First-principles data

compound, symmetry, system, theory, remark, result
monoclinic HfO2, P21/c, "interstitial Mo, net spin 0 μB at charge 0 and 1 μB at charge -1, in a metastable form at charge 0", DD-r2SCAN, "a lower electronic state was found; the carrier changes its orbital on the way; such barriers missed their lab check, and real ones can be far lower", electron capture barrier from Marcus theory (initial charge state 0) 0.00 eV
α-alumina, -, "V(Al) defect, M_tot = 2 μ_B at q = -1, M_tot = 1 μ_B at q = -2, metastable state at q = -1", HSE06, "the carrier changes its orbital on the way; such barriers missed their lab check, and real ones can be far lower", "activation barrier for capture of a hole at charge -2, Marcus model 0.04 eV"
diamond cubic silicon, "Fd-3m, #227", "Y(i) defect, spin state with total moment 2 μB for defect charge +1 and 3 μB for defect charge 0", HISS, "the spin is unsure; such barriers missed their lab check, and real ones can be far lower", electron capture barrier from Marcus theory (initial charge state +1) 0.12 eV
alpha-quartz SiO2, P3221, "Nb on Si's site, net spin 2 μB at charge -1 and 1 μB at charge -2", r2SCAN, "a lower electronic state was found; one vibration describes it poorly; from an extrapolated curve; such barriers missed their lab check, and real ones can be far lower", "electron capture barrier from Marcus theory (initial charge state -1) 0.63 eV; activation barrier for capture of a hole at charge -2, Marcus model 0.83 eV"
wurtzite aluminum nitride, -, "N(Al) defect, spin state with total moment 1 μB for defect charge +1 and 0 μB for defect charge 0", HSE06, "other motions may carry the capture; the carrier changes its orbital on the way; such barriers missed their lab check, and real ones can be far lower", electron capture barrier from Marcus theory (initial charge state +1) 0.94 eV
beta-gallium oxide, "C2/m, #12", "Hg(Ga) defect, Ga site in a shell of 6 O, mean radius 2.00 Å, charge states 0 and -1 with net moments of 1 μB and 0 μB respectively", DD-r2SCAN, "the host also self-traps holes; such barriers missed their lab check, and real ones can be far lower", "activation barrier for capture of a hole at charge -1, Marcus model 0.32 eV"
beta-silicon nitride, "P6_3/m, #176", "As(N) defect, N site in a shell of 3 Si, mean radius 1.73 Å, charge states +2 and +1 with net moments of 0 μB and 1 μB respectively", HSE06, "one charge is never the lowest (negative U); such barriers missed their lab check, and real ones can be far lower", "electron capture barrier from Marcus theory (initial charge state +2) 1.04 eV; classical barrier for hole capture at charge state +1 (configuration-coordinate diagram) 0.12 eV; activation barrier for capture of a hole at charge +1, Marcus model 0.00 eV"
4H-SiC, P63mc, "Ti on Si's site next to a vacancy of C, on the hexagonal site of C and the quasi-cubic site of Si, net spin 0 μB at charge +2 and 1 μB at charge +1", DD-r2SCAN, "such barriers missed their lab check, and real ones can be far lower", "electron capture barrier from Marcus theory (initial charge state +2) 2.44 eV; classical barrier for hole capture at charge state +1 (configuration-coordinate diagram) 0.16 eV; activation barrier for capture of a hole at charge +1, Marcus model 0.15 eV"